GaAl5P3Bi3 (Pmm2) | r²SCAN | density: 5.008 g/cm3 | average distance from each atom to its closest neighbor: 2.482 angstrom | lattice parameter a: 4.161 angstrom | lattice parameter b: 12.68 angstrom | c-axis length: 5.810 angstrom | average Bi-site bond length (4 nearest neighbors): 2.693 angstrom
Mn$_2$InP$_2$ (Cmmm, orthorhombic) | AM05 (remark: not the ground state) | magnetization M: 0.52 μB/atom
WC-type ZrSe (P-6m2) | r²SCAN (remark: without LO-TO splitting) | maximum zone-center phonon frequency (no LO-TO splitting): 235 1/cm
MgGaP (P4/nmm) | MS-B86bl | D(E) averaged from about 0.2 eV below to about 0.2 eV above E$_F$: 0.370 states/eV per atom
GeSb$_4$Se$_7$ (P$\bar{3}$m1, trigonal) | LDA | formation enthalpy: -0.26 eV per atom
PdAuIn (Imma, orthorhombic), in the unit cell of NiAuIn | r²SCAN (remark: without LO-TO splitting) | maximum zone-center phonon frequency (no LO-TO splitting): 291 1/cm
Rb$_2$K$_2$Sr$_3$CaAs$_4$ (Fmm2, orthorhombic) | PBEsol | hole eff. mass (directional harmonic avg.): 0.823 m_e | polycrystalline shear modulus in the Voigt-Reuss-Hill approximation: 8.41 GPa | VRH-averaged elastic modulus E: 22.01 GPa | Poisson's ratio (Voigt–Reuss–Hill average): 0.309 | polycrystalline longitudinal sound velocity: 3.081 km s⁻¹
CaCuF$_6$ (R$\bar{3}$, rhombohedral), biaxially strained by -0.8% in the (0001) plane | r²SCAN | spin polarisation in the vicinity of the Fermi level: 100 % | max. atomic spin moment m$_s$: 0.660 μ_B | E$_{strain}$: 0.096 meV atom⁻¹ | average in-plane normal stress (+ tensile, − compressive): -0.322 GPa
Na$_2$BF$_5$ (I4$_1$/amd, tetragonal) | PBEsol | static ε$_r$: 4.5
PtPdSi (F-43m) | HSEsol | D(E) averaged from about 0.2 eV below to about 0.2 eV above E$_F$: 0.370 states/eV per atom | average v$_F$: 7.551 10⁵ m/s
CuC$_2$N$_3$ (Cmcm, orthorhombic) | LDA | volume: 12.0 Å3/atom
HgZn$_3$Te$_2$S$_2$ (Cm, monoclinic) | r²SCAN+D3(BJ) | average electron effective mass: 0.12 m_e
MnAu$_4$ (I4/m, tetragonal) | HSE06 | computed energy gap: 0.00 eV
Pt$_2$Cu$_5$Ni (I4/mmm, tetragonal) | HSE06 (remark: doubtful: the average over energy may be far from the value at the Fermi level itself, and can even change the other way) | D(E) averaged from about 0.2 eV below to about 0.2 eV above E$_F$: 0.360 states/eV per atom
Zn$_2$HgSe$_3$ (I2$_1$2$_1$2$_1$, orthorhombic) | HISS | computed lowest direct bandgap: 1.336 eV
Sn$_7$Ge$_6$Pb$_3$ (Pm, monoclinic) | r²SCAN+rVV10 | formation enthalpy: 0.11 eV per atom
RuGa$_2$Al$_6$ (P$\bar{6}$2m, hexagonal) | rev-vdW-DF2 (remark: doubtful: it includes the strain energy of another functional's geometry) | formation enthalpy: -0.20 eV per atom
HfZr$_3$Zn$_2$ (P4mm, tetragonal), in the unit cell of HfZr$_3$Au$_2$ | r²SCAN+SOC | D(E) averaged from about 0.2 eV below to about 0.2 eV above E$_F$: 0.839 states/eV per atom
Pt2Au (P-3m1) | HSE06 | D(E) averaged from about 0.2 eV below to about 0.2 eV above E$_F$: 0.839 states/eV per atom | average v$_F$: 5.673 10⁵ m/s
Nb3S3SeTe2 (Cm) | rVV10 | formation enthalpy: -0.84 eV per atom
ZrTi$_3$N$_4$O$_2$ (Cm, monoclinic) | LDA (remark: doubtful: it includes the strain energy of another functional's geometry) | ΔH$_{mix}$ relative to Ti$_2$N$_2$O (C2/m) and Zr$_2$N$_2$O (C2/m): -8.705 meV atom⁻¹
NaLuSb$_2$O$_6$ (R3, rhombohedral) | SevenNet-l3i5 (machine-learned potential) | softest optical mode frequency at q = 0 (negative if unstable): 105.2 1/cm
Nb$_4$CN (P$\bar{3}$m1, trigonal) | vdW-DF-C09 | formation enthalpy: -0.85 eV per atom
ScSbSeTe$_2$ (C2/m, monoclinic) | HSE12s | computed energy gap: 1.29 eV